Computed values

| Crystal | Symmetry | System | Method | Remark | Result |
|---|---|---|---|---|---|
| Ba₄CaF₁₀ | No. 87 | - | LDA | doubtful | hole mass (harmonic mean over directions) 3.917 m_e |
| CoCuIn₃ | No. 156 | Al-for-In substitution (next to 3 Co and 3 Cu), 1 in every 18 substituted | r2SCAN | - | lattice constant a 4.394 Å; lattice constant c 5.334 Å; mean distance from the doped site to its 6 nearest neighbours 2.538 Å; change in volume per atom -1.327 % |